Computed values

| Crystal | Space group | Method | ΔE$_{f}$ [eV atom⁻¹] |
|---|---|---|---|
| La$_{2}$Sc$_{2}$Si$_{2}$O | I4/mmm, no. 139 | DFT-r2SCAN | -1.56 |
| FeCH$_{3}$PO$_{3}$·H$_{2}$O | P2$_{1}$, no. 4 | r2SCAN+rVV10 | -1.17 |
| RbMnSbCl$_{6}$ | P312, no. 149 | r2SCAN+U+rVV10 | -1.48 |
| Sr$_{5}$H(PO$_{4}$)$_{3}$ | P6$_{3}$/m, no. 176 | DFT-r2SCAN | -3.01 |